DFT results

Crystal; System; Theory; EA [eV]
gamma-YDS; (0 1 0) slab, 10.8 Å film; AM05; 1.81